Simulation summary

r2SCAN+rVV10 run on C4H5N2O3P [P21/c] finished: dNN(H–O) = 1.02 Å, dNN(C–H) = 1.08 Å, dNN(C–N) = 1.33 Å, dNN(P–O) = 1.49 Å
r²SCAN run on Ta5P4 [I4/m, No. 87] finished: DOS at the Fermi level = 0.30 per eV per atom
r2SCAN+SOC run on SrBiSe2F [P4/nmm] finished: valence-band spin splitting = 0.00 meV, VB spin-splitting coefficient α = 0.00 eV Å, conduction-band spin splitting = 0.00 meV, spin-splitting parameter α of the conduction band = 0.00 eV Å
r2SCAN+rVV10 shifted to the HSE06 gap run on Cu2BaGeSe4 [P3121, No. 152] finished: refractive index n (λ → ∞) = 2.78, electronic dielectric constant = 7.72, real refractive index (589 nm) = 3.27, Δn (long-wavelength limit) = 0.018, optical anisotropy Δn (589 nm) = 0.009, direct-transition absorption onset at α = 1 × 10⁴ cm⁻¹ = 1.71 eV